Calculated properties

Compound & Space group & Case & Functional & Mean atomic volume [Å³/atom] \\
\hline
cubic Mg2GeSe4 & Fd-3m & under an applied pressure of 1.5 GPa & r²SCAN & 22.5 \\